Compound; System; Theory; Remark; Result
N on O's site in amorphous InGaZnO4; at an O site originally bonded to Ga at 1.83 Å, Ga at 1.85 Å, Zn at 1.96 Å; HISS; "a learned potential made the glass; not checked against measurements, and a related check on crystals missed; a single hole may be bound too weakly; one site in one model"; effective U of the defect 1.09 eV
interstitial carbon near the 4H-SiC(11-20)/SiO2 interface; 4.7 Å into the amorphous SiO2 from interface 1, bonded to 2 O + 1 Si at charge +2, bonded to 1 O + 2 Si at charge -2; HISS; "one site in one model; includes a wider rearrangement of the stack; the defect moves or rebonds away from this site; not converged with the cell's size; the same calculation in HSE06 missed its lab check"; "U_eff (q = +1) -1.54 eV; U_eff (q = 0) 1.65 eV"